Simulation summary

- Al (Fm-3m, No. 225), Fe solute substituting for Al at the edge dislocation with Burgers vector 1/2⟨110⟩, 1/2⟨110⟩(111) slip system, dislocation line along ⟨112⟩, one defect every 9.8 Å along the dislocation: DFT-PBEsol Fe nearest-neighbour distance in bulk 2.73 Å, net charge on the iron atom from Löwdin population analysis, in the bulk 0.49 e, Hirshfeld magnetic moment of Fe in the bulk 0.70 μB
- Co (P63/mmc, No. 194), Fe substituting for Co at the basal ⟨a⟩ edge dislocation, Burgers vector b = 1/3⟨11-20⟩, dislocation line ∥ ⟨1-100⟩, glide plane (0001), defect spacing along the line 8.7 Å: RPBE nearest-neighbor distance of Fe at the dislocation core 2.44 Å, Löwdin atomic charge of Fe at the dislocation core 0.30 e, Hirshfeld μ(Fe), core site 2.70 μB, distance from the dislocation core center to the most stable site 3.1 Å, percentage excess in Voronoi volume at its preferred site in the pristine core 6.3 %